DFT results

As measured, Ni2MnIn (L2_1, Fm-3m) has a saturation moment per atom of 1.11 μB. Calculations on Ni2MnIn in I4/mmm, #139 with r2SCAN meta-GGA yield a μ_0M_s of 1.05 T and a spin polarization at EF of -17 %. Calculations on Ca2HfWO6 in P2_1/c, #14 with r²SCAN+U shifted to the HSE06 gap yield a n(0) of 2.19, an electronic dielectric constant of 4.78, a n at 589 nm of 2.11, a Δn(λ → ∞) of 0.041, a birefringence at 589 nm of 0.109 and a direct absorption edge (α = 1 μm⁻¹) of 1.70 eV. With r2SCAN meta-GGA, we obtain for BaCu2S2 in I4/mmm, #139 an ab-plane hole mass of 1.2 mₑ and a c-axis hole effective mass of 3.9 mₑ. Calculations on Ti5In in P-62m, #189 with r2SCAN meta-GGA yield an elastic stiffness constant C11 of 173 GPa, an elastic stiffness constant C12 of 91.6 GPa, an elastic stiffness constant C13 of 61.9 GPa, an elastic stiffness constant C33 of 212 GPa and an elastic stiffness constant C44 of 50.5 GPa. With r2SCAN meta-GGA, we obtain for Y5CuPb3 in P6_3/mcm, #193 a volume per atom of 27.1 Å^3/atom. With r²SCAN+U, we obtain for CoTi4(PO4)6 in R-3, #148 a volume per atom of 12.5 Å^3/atom. With r2SCAN meta-GGA, we obtain for Ga3Ge in P4/mmm, #123 a computed VBM–CBM gap of 0.00 eV. Calculations on Y4Sb2PSe in P2/m, #10 with r²SCAN+rVV10 yield a phosphorus 3p band centre (filled states only, Fermi level at zero) of -3.23 eV, a 4p orbital population per Se atom (occupied states) of 4.7 and a selenium 4p band centre (filled states only, Fermi level at zero) of -4.85 eV. With r2SCAN meta-GGA, we obtain for BaBi(CO3)2 in C2/c an absorption cross section per particle volume (C_abs/V) for a small sphere immersed in water, 400 to 700 nm of 8.7 μm²/μm³ and an absorption cross section per particle volume (C_abs/V) for a small sphere immersed in water, 700 to 1350 nm of 19 μm²/μm³. With r2SCAN meta-GGA, we obtain for Pd8InSb2 in C2/m, #12 an elastic stiffness constant C46 of 3.5 GPa. Calculations on Y2Fe3Si5 in P4/mnc with r2SCAN meta-GGA yield a 4d-projected local density of states at the Fermi level per eV per yttrium atom of 0.22, a 3d-projected local density of states at the Fermi level per eV per iron atom of 0.51 and a 3p-projected local density of states at the Fermi level per eV per silicon atom of 0.095. Calculations on YFeNiGe2 in I-4m2, #119 with r2SCAN meta-GGA yield a shortest Fe–Ge distance of 2.36 Å, a shortest Ni–Ge distance of 2.36 Å and a shortest Y–Ge distance of 3.14 Å. With r2SCAN meta-GGA, we obtain for Hf3Ti2Zn3 in Immm, #71 (remark: metallic, and in good metals electrons carry most of the heat) a B/G of 2.18, a longitudinal elastic wave velocity (vl) of 4.47 km/s, a shear sound velocity of 2.38 km/s, a Debye sound velocity vD of 2.66 km/s, a Debye temperature (ΘD) of 304 K and a κph,min of 0.76 W/m-K. With r2SCAN meta-GGA, we obtain for LaY3Mg in C2/m, #12 an intraband plasma frequency of 1.46 eV, a Fermi-surface rms average of vF of 1.76 ×10⁵ m/s, a bulk resistivity × electron mean free path of 44.1 ×10⁻¹⁶ Ω m², a minimum plasma frequency of 0.95 eV, a ħω_p (max) of 2.08 eV and a ρλ along the most favorable axis of 23.2 ×10⁻¹⁶ Ω m². Calculations on CuZnPu2O8 in Cmmm with r2SCAN meta-GGA yield a shortest Cu–O distance of 1.88 Å, a shortest Pu–O distance of 1.88 Å and a shortest Zn–O distance of 1.90 Å. With r²SCAN+U, we obtain for LiAc3V2O9 in C2, #5 a modulus of the vanadium nuclear quadrupole coupling e²Qq/h of 6.17 MHz and a highest-frequency V NQR line of 1.31 MHz. Calculations on Ba2CeNpS6 in P2_1/c, #14 with r²SCAN+rVV10 yield a size of the spin moment per neptunium atom with spin-orbit interaction included of 2.71 μ_B and a net spin magnetic moment including spin–orbit interaction of 2.86 μB per formula unit. With r2SCAN meta-GGA, we obtain for Hf2TiIn3 in Cmmm, #65 a shear modulus μ of 60.3 GPa, a Young's modulus of 151 GPa, a ν of 0.25, a density of 10 g/cc, a bulk modulus (K) of 102 GPa and an AU of 0.54. Experimentally, InSe (hexagonal) has a Debye temperature of 190 K. Calculations on InSe in C2/m, #12 with r²SCAN+rVV10 yield a B/G of 2.53, a longitudinal elastic wave velocity (vl) of 2.68 km/s, a shear sound velocity of 1.36 km/s, a Debye sound velocity vD of 1.53 km/s, a Debye temperature (ΘD) of 147 K and a κph,min of 0.31 W/m-K. With r²SCAN+rVV10 shifted to the HSE06 gap, we obtain for Ge3AsP2 in C2/m a n(0) of 3.42, an electronic dielectric constant of 11.7, a n at 589 nm of 3.95, a Δn(λ → ∞) of 0.031, a birefringence at 589 nm of 0.190 and a direct absorption edge (α = 1 μm⁻¹) of 1.56 eV. Calculations on Cs3La2BiTe6 in C2/m, #12 with r²SCAN+rVV10 yield a hull distance of 8 meV per atom, a cohesive energy of 3.78 eV/atom, a density of 5.42 g/cc and a spin-orbit-corrected formation energy per atom of -1.386 eV/atom. With r2SCAN meta-GGA, we obtain for Sr3Ga3Ge2SbO14 in P321, #150 an elastic stiffness constant C11 of 154 GPa, an elastic stiffness constant C12 of 74.8 GPa, an elastic stiffness constant C13 of 77.0 GPa, an elastic stiffness constant C33 of 205 GPa, an elastic stiffness constant C44 of 52.1 GPa and an elastic stiffness constant C14 of -6.7 GPa. With r2SCAN meta-GGA, we obtain for TiNb5Rh6 in Immm a computed VBM–CBM gap of 0.00 eV. With r²SCAN+rVV10, we obtain for Cs2IrI2Br4 in I4/mmm, #139 a net magnetic moment μ of 0.11 μ_B/atom. Calculations on Er2Mn3Si5 in P4/mnc, #128 with r2SCAN meta-GGA yield a mean Bader atomic volume of erbium of 14.8 Å³, a mean Bader atomic volume of manganese of 12.2 Å³ and a mean Bader atomic volume of silicon of 17.1 Å³. Calculations on Cs2Ag2PuTe4 in C2/m, #12 with r²SCAN+rVV10 yield a computed VBM–CBM gap of 0.19 eV. Calculations on ScRh2Sn2 in Pmmn, #59 with r2SCAN meta-GGA yield a volume per atom of 19.1 Å^3/atom. With r2SCAN meta-GGA, we obtain for Rh3InSnS2 in R-3m, #166 a N(EF) of 0.18 per eV per atom. With r2SCAN meta-GGA, we obtain for Ta8NbW2 in C2/m, #12 an absorption cross section per particle volume (C_abs/V) for a small sphere immersed in water, 400 to 700 nm of 15 μm²/μm³ and an absorption cross section per particle volume (C_abs/V) for a small sphere immersed in water, 700 to 1350 nm of 5.2 μm²/μm³. Calculations on RaCuFeF7 in C2, #5 with r²SCAN+U shifted to the HSE06 gap yield a direct absorption edge (α = 1 μm⁻¹) of 4.36 eV, a computed optical absorption onset relative to Eg of 0.06 eV, a direct absorption edge (α = 10 μm⁻¹) of 5.78 eV, an absorption coefficient at 589 nm from direct transitions of 0.00 per μm and an ideal solar conversion efficiency of a 0.5 micron thick PV cell without phonon-assisted absorption of 0.0 %. With r2SCAN meta-GGA, we obtain for Ta2Pt in Fmmm, #69 an absorption cross section per particle volume (C_abs/V) for a small sphere immersed in water, 400 to 700 nm of 11 μm²/μm³ and an absorption cross section per particle volume (C_abs/V) for a small sphere immersed in water, 700 to 1350 nm of 4.8 μm²/μm³. Calculations on Pd8AgBi2 in Immm, #71 with r2SCAN meta-GGA yield a 6p orbital population per Bi atom (occupied states) of 3.0 and a bismuth 6p band centre (filled states only, Fermi level at zero) of -4.10 eV.